Computed values

compound, space group, functional, remark, formation energy [eV/atom]
W3Ta2Hf, No. 38, TPSS, doubtful: it includes the strain energy of another functional's geometry, 0.03
VZrHf2N2, No. 6, DFT-PBEsol, -, -1.23
ordered HgGe0.5Si0.5As2, No. 82, AM05, -, 0.00
Zr4C3N, No. 123, DFT-r2SCAN, -, -1.32
CdHg2Zn2Se5, R3m, SevenNet-0 (machine-learned potential), -, -0.47
Ga3In3NAs5, No. 25, r²SCAN+SOC, -, -0.27
Al3BP4, No. 38, DFT-r2SCAN, -, -0.48
Sc2TiSe4, Cmmm, DFT-PBEsol, -, -1.55
AuCo2Hf, No. 123, BEEF-vdW, -, -0.26
ilmenite-type manganese metagermanate, -, BLYP, doubtful: it includes the strain energy of another functional's geometry, -1.49
In4AuAgCa6, No. 139, r²SCAN+D3(BJ)-ATM, -, -0.57
Na2MnSnTe4, P-4, DFT (LDA), doubtful: it includes the strain energy of another functional's geometry, -0.28
Pt6Nb2TaMg3, No. 65, DFT-r2SCAN, -, -0.81
TlAuBr4, No. 12, DFT (LDA), -, -0.66
Ag2ZnSiS2Te2, C2, MACE-MPA-0 (machine-learned potential), -, -0.31
BiSrRbBr6, No. 149, optPBE-vdW, -, -1.74